Sr3Ru2O7 in I4/mmm, -1.5% biaxial strain in the (100) plane / PET-OMat-S (machine-learned potential) / energy relative to the unstrained structure 4.847 meV per atom / mean in-plane normal stress in the tension-positive convention -3.969 GPa
In4Al2N3As3 in Pmm2, -2% biaxial strain in the (001) plane / GGA-PBEsol (remark: doubtful) / energy relative to the unstrained structure 4.383 meV per atom
tetragonal LiInO2, +1% uniaxial strain along [001] / GGA-PBEsol / energy relative to the unstrained structure 0.198 meV per atom / σ (uniaxial, tension positive) 0.542 GPa
CuAu-type In0.5Ga0.5P, +2% biaxial strain in the (001) plane / GFN1-xTB (tight binding) / energy relative to the unstrained structure 5.444 meV per atom / mean in-plane normal stress in the tension-positive convention 1.780 GPa
SiO2 in P3121, +3.6% biaxial strain in the (0001) plane, other dimensions held / LDA / energy relative to the unstrained structure 6.293 meV per atom / mean in-plane normal stress in the tension-positive convention 2.554 GPa
Cd2Zn6S5Se3 in P3m1, +1.5% biaxial strain in the (11-20) plane, other dimensions held / MACE-MPA-0 (machine-learned potential) / energy relative to the unstrained structure 4.207 meV per atom / mean in-plane normal stress in the tension-positive convention 1.895 GPa
GeSnS2Se2, sheet, +2.4% biaxial strain in its plane / PET-OMAD-S (machine-learned potential) / energy relative to the unstrained structure 11.68 meV per atom / mean in-plane 2D stress (positive = tensile) 1.964 N/m
SnGeSi2O8 in P2/m, +3% uniaxial strain along [010], other dimensions held / GGA-PBE / energy relative to the unstrained structure 12.01 meV per atom / σ (uniaxial, tension positive) 13.45 GPa
TiWO5 in Pmm2, +0.8% uniaxial strain along [010] / r²SCAN / energy relative to the unstrained structure 0.528 meV per atom / σ (uniaxial, tension positive) 1.808 GPa
Sn3GeO8 in C2/m, -1.5% biaxial strain in the (001) plane / PET-OMat-S (machine-learned potential) / energy relative to the unstrained structure 4.886 meV per atom / mean in-plane normal stress in the tension-positive convention -4.435 GPa
Pb2ZrHfO6 in R3m, -0.8% uniaxial strain along [0001] / GGA-PBE / energy relative to the unstrained structure 0.527 meV per atom / σ (uniaxial, tension positive) -1.193 GPa
Cu3In2GaSe6 in P-4m2, -1% biaxial strain in the (001) plane / GGA-PBEsol / energy relative to the unstrained structure 1.098 meV per atom / mean in-plane normal stress in the tension-positive convention -0.717 GPa
GaAl3PSbAs2 in Amm2, +2.4% biaxial strain in the (001) plane / GFN1-xTB (tight binding) / energy relative to the unstrained structure 5.618 meV per atom / mean in-plane normal stress in the tension-positive convention 1.544 GPa
Ti3W3Al2C4 in P-3m1, -0.75% biaxial strain in the (10-10) plane / PET-MAD-S 1.6 (machine-learned potential) / energy relative to the unstrained structure 1.653 meV per atom / mean in-plane normal stress in the tension-positive convention -2.853 GPa
RbYCr2O6 in P4/mmm, -3.6% uniaxial strain along [100] / r²SCAN (remark: doubtful: it includes the strain energy of another functional's geometry) / energy relative to the unstrained structure 8.699 meV per atom
InGaAl2O6 in R3, -0.8% uniaxial strain along [0001] / GGA-PBE / energy relative to the unstrained structure 0.634 meV per atom / σ (uniaxial, tension positive) -2.222 GPa